DFT results

formula  symmetry  method  remark  enthalpy of formation [eV per atom]
Zr2TiSi3O12  P2  SCAN  doubtful: it includes the strain energy of another functional's geometry  -3.25
CsKSn4Cl10  I422  PBEsol  doubtful: it includes the strain energy of another functional's geometry  -1.33